Sr4V3RuO12 (No. 229) | PBE+U | a-axis length: 7.835 Å
Ge2Zr3O10 (No. 166), 2 GPa | DFT-PBEsol | a-axis length: 3.495 Å | cell parameter along the c axis: 42.95 Å | mass density: 6.348 g/cm^3 | average nearest-neighbor distance ⟨d_NN⟩: 2.091 Å | ⟨d⟩ from the Ge site to its 8 NNs: 2.089 Å
ordered Ta0.5Nb0.5W (No. 10) | DFT-PBEsol | a-axis length: 2.786 Å | b lattice parameter: 4.522 Å | cell parameter along the c axis: 5.307 Å | mass density: 16.17 g/cm^3 | average nearest-neighbor distance ⟨d_NN⟩: 2.770 Å | lattice parameter β (conventional cell): 99.98 deg
LiFeC2O6 (No. 155), under uniaxial strain of +1.5% in the [0001] direction | DFT-PBE | a-axis length: 4.627 Å | cell parameter along the c axis: 16.48 Å | mass density: 2.980 g/cm^3 | average nearest-neighbor distance ⟨d_NN⟩: 1.472 Å | shortest C nearest-neighbour distance: 1.297 Å | distance from C to its farthest first-shell neighbor: 1.297 Å